Computed values

Crystal  Space group  Method  Lattice constant a [Å]  Lattice constant c [Å]  Density [g/cm³]  Mean distance to the nearest neighbour [Å]  Mean distance from Pt to its 14 nearest neighbours [Å]
Al3CuPt2  #123  r2SCAN meta-GGA  3.110  8.658  10.60  2.622  2.815